Computed values

formula  case  method  remark  result
CH3OH* → CH2OH* + H* on Rh(111) already carrying 11.9 × 10¹⁴ O adatoms/cm²  1.01 nm² cell  RPBE//rev-vdW-DF2  the barrier may be too high, as the path starts above the reactants' lowest state  activation barrier from the adsorbed reactant 1.22 eV; energy of the transition state less that on the clean surface, both relative to the gas 0.24 eV
reaction RuO(dmbd)* → Ru(dmbd)* + O* on Ru(10-11)  dmbd: 2,3-dimethylbutadiene  r2SCAN+rVV10//rev-vdW-DF2  the same calculation in rev-vdW-DF2 missed its lab check  activation barrier from the adsorbed reactant 0.04 eV